Computed values

Crystal; Case; Theory; Remark; E − E_V of amorphous ZrO2 for the vertical 0 → +1 transition [eV]; Relaxation energy after the vertical transition from charge 0 to +1 [eV]; Configuration coordinate displacement ΔQ for the +1/0 transition [amu^½ Å]
a-ZrO2/a-Al2O3 interface with a nearby oxygen vacancy; interface 1, depth 1.8 Å into a-ZrO2, 4 zirconium neighbors; hybrid DFT (HSE06); "one site in one model; the glass itself may hold the carrier; this method missed its lab check; includes rebonding"; 3.44; 1.11; 4.7
interstitial H atom in the vicinity of the a-ZrO2/a-SiO2 interface; 0.8 Å from interface 1 in a-SiO2, bonded to 1 O for q = +1 and to 1 Zr for q = -1; hybrid DFT (HSE06); "one site in one model; a metastable level; the H stays a proton, with its electrons on the stack's own atoms; not converged with the cell's size; its depth differs with its charge; this method missed its lab check; includes rebonding"; 3.09; 1.57; 18.3